Calculated properties

| Crystal | Symmetry | System | Theory | Remark | Result |
|---|---|---|---|---|---|
| 4H-SiC | - | substitutional B on the Si site, 4H structure, net charge -1, C3v-symmetric geometry | PBEsol at r2SCAN's lattice | - | mean distance from B to 4 C neighbours (for the defect's B) 1.756 Å |
| L12 Ir3Ti | No. 221 | - | TASK | not checked against measurements | ballistic conductance per area (across the (001) plane) 0.962 ×10¹⁵ S/m²; ballistic conductance per area (across the (110) plane) 0.917 ×10¹⁵ S/m²; ballistic conductance per area (across the (111) plane) 0.930 ×10¹⁵ S/m²; ballistic conductance per area (mean over all planes) 0.936 ×10¹⁵ S/m² |